At the r²SCAN level, Hf$_{4}$ZrTiN$_{4}$O$_{6}$ [Cm] shows a mean atomic volume of 13.5 Å3/atom.

According to GGA-PBEsol, Cd$_{4}$PdPtCu$_{6}$ [R-3m] has a mean atomic volume of 14.9 Å3/atom.